cyclo[CH(O)CHCHCHCH]* → cyclo[CCHCH(O)CHCH]* + H* on Mo(321) was studied in rev-vdW-DF2, where its d<sub>TS</sub>(C-H), breaking bond equals 1.60 angstrom, its imaginary frequency of the transition state (magnitude, rigid slab) equals 969 cm⁻¹, its net adsorbate charge at the transition state from Bader analysis equals -1.95 e and its zero-point energy correction to the forward activation energy equals -0.18 eV.
cyclo[C(C)CCHCHCHCH]* → cyclo[C(C)CCCHCHCH]* + H* on Ru(10-15) was studied in rev-vdW-DF2, where its d<sub>TS</sub>(C-H), breaking bond equals 1.67 angstrom, its imaginary frequency of the transition state (magnitude, rigid slab) equals 982 cm⁻¹, its net adsorbate charge at the transition state from Bader analysis equals -1.26 e and its zero-point energy correction to the forward activation energy equals -0.20 eV.
Within rev-vdW-DF2, cyclo[CH(O)CHCHCHCHCH]* → cyclo[CCHCH(O)CHCHCH]* + H* on Rh(211) is found to have a d<sub>TS</sub>(C-H), breaking bond of 1.74 angstrom, an imaginary frequency of the transition state (magnitude, rigid slab) of 764 cm⁻¹, a net adsorbate charge at the transition state from Bader analysis of -0.60 e and a zero-point energy correction to the forward activation energy of -0.17 eV.
Within rev-vdW-DF2, the C<sub>2</sub>H<sub>5</sub>* + O* → CH<sub>3</sub>CH* + OH* step on the (211) surface of Ir is found to have a d<sub>TS</sub>(C-H), breaking bond of 1.34 angstrom, a H-O bond length in the transition state (forming bond) of 1.26 angstrom, an imaginary frequency of the transition state (magnitude, rigid slab) of 1470 cm⁻¹, a net adsorbate charge at the transition state from Bader analysis of -0.55 e and a zero-point energy correction to the forward activation energy of -0.12 eV.
the reaction CH2CCH* + O* → CH2CC* + OH* on Cu(111) was studied in rev-vdW-DF2, where its d<sub>TS</sub>(C-H), breaking bond equals 1.31 angstrom, its H-O bond length in the transition state (forming bond) equals 1.34 angstrom, its imaginary frequency of the transition state (magnitude, rigid slab) equals 1407 cm⁻¹, its net adsorbate charge at the transition state from Bader analysis equals -1.29 e and its zero-point energy correction to the forward activation energy equals -0.12 eV.
the surface reaction HCO_ads → CO_ads + H_ads on CoSi(100), Co/Si termination was studied in rev-vdW-DF2 (remark: the saddle is mainly another motion than the bond's breaking), where its d<sub>TS</sub>(C-H), breaking bond equals 1.13 angstrom, its imaginary frequency of the transition state (magnitude, rigid slab) equals 51 cm⁻¹, its net adsorbate charge at the transition state from Bader analysis equals -0.27 e and its zero-point energy correction to the forward activation energy equals -0.05 eV.